Simulation summary

Calculations on a (11-20)-oriented ordered Cd0.8Hg0.2S0.2Te0.8 surface (R3m, no. 160) (9.0 Å thick film) with HSE06 yield a conduction band minimum below the vacuum level of 3.8 eV.

Calculations on a (100)-oriented BeHgZnS3 surface (Imm2, no. 44) (5.6 Å thick film) with HSE06 yield a conduction band minimum below the vacuum level of 3.7 eV.

Calculations on a (010)-oriented Ba3MoO6 surface (C2/m, no. 12) (9.1 Å thick film) with PBEsol (remark: doubtful: the cells may differ in a second way, such as a distortion that only some of them made, so their differences needn't come from the stated change) yield a conduction band minimum below the vacuum level of 3.1 eV.

Calculations on a (001)-oriented Na2ThAg2Se4 surface (C2/m, no. 12) (13.9 Å thick film) with vdW-DF2 yield a conduction band minimum below the vacuum level of 3.1 eV.

With HISS+SOC, we obtain for a (010)-oriented Sr2PdO4 surface (Pbam, no. 55) (9.8 Å thick film) a conduction band minimum below the vacuum level of 2.4 eV.

Calculations on the (11-20) surface of GaBAs2 (P3m1) (3.7 Å film) with HSE06 yield a conduction band minimum below the vacuum level of 4.0 eV.

Calculations on a two-dimensional crystal of Ag2CdP2S6 (C2/c, no. 15) (1 ML) with r²SCAN+D3(BJ) yield a conduction band minimum below the vacuum level of 3.8 eV.

With HSE06, we obtain for a two-dimensional crystal of In6TeS2Se3 (remark: doubtful) a conduction band minimum below the vacuum level of 4.0 eV.

With rVV10, we obtain for a sheet of Hf2ZrTiSe8 (C2/m) (3 layers) a conduction band minimum below the vacuum level of 5.4 eV.

With v2-sregTM, we obtain for a two-dimensional crystal of InSiS3 a conduction band minimum below the vacuum level of 4.4 eV.

Calculations on a (010)-oriented La2ScInO6 surface (P2_1/c, no. 14) (8.5 Å thick film) with LDA yield a conduction band minimum below the vacuum level of 3.4 eV.

With TASK, we obtain for a (100)-oriented KNa2P surface (Pmmn, no. 59) (19.6 Å thick film) a conduction band minimum below the vacuum level of 1.1 eV.

Calculations on the (110) surface of BaTiO3 (barium titanate) (C2/c, no. 15) (15.1 Å thick film) with HISS+SOC yield a conduction band minimum below the vacuum level of 1.2 eV. When BaTiO3 (P4mm) is measured, the electron affinity is 3.82 eV.

With HSE12, we obtain for the (11-20) surface of CdHg3Se2Te2 (R3m) (11.2 Å film) a conduction band minimum below the vacuum level of 4.3 eV.

With HISS, we obtain for a (010)-oriented Tl2HfSe3 surface (P2_1/m, no. 11) (4.0 Å thick film) a conduction band minimum below the vacuum level of 3.1 eV.

With r²SCAN, we obtain for the (100) surface of Mg2Cd3S5 (I-4m2) (6.1 Å film) a conduction band minimum below the vacuum level of 3.6 eV.

With PBEsol, we obtain for a (100)-oriented Cu2SiSe3 surface (Cmc2_1, no. 36) (11.5 Å thick film) a conduction band minimum below the vacuum level of 3.8 eV.

With HSE06, we obtain for a (100)-oriented RbCl2 surface (I4/mmm, no. 139) (9.0 Å thick film) a conduction band minimum below the vacuum level of 3.1 eV.

With HISS, we obtain for a (001)-oriented Mg2CuAs2O8 surface (P-1, no. 2) (6.2 Å thick film) a conduction band minimum below the vacuum level of 4.7 eV.

With PBEsol, we obtain for a (010)-oriented Cu2HgGeSSe3 surface (Cm, no. 8) (12.1 Å thick film) a conduction band minimum below the vacuum level of 4.9 eV.

With HLE16, we obtain for a (010)-oriented ordered LiBr0.5I0.5 surface (Cm, no. 8) (10.8 Å thick film) a conduction band minimum below the vacuum level of 1.7 eV.

Calculations on a (11-20)-oriented Ga4BAs3Sb2 surface (R3m, no. 160) (6.0 Å thick film) with HISS yield a conduction band minimum below the vacuum level of 4.7 eV.

Calculations on a two-dimensional crystal of GaCl (gallium monochloride) (C2/m, no. 12) (2-layer stack) with MS0 yield a conduction band minimum below the vacuum level of 3.8 eV.

Calculations on a (010)-oriented ordered K0.5Li0.5Br surface (Cmcm, no. 63) (21.7 Å thick film) with HSE06 yield a conduction band minimum below the vacuum level of 2.2 eV.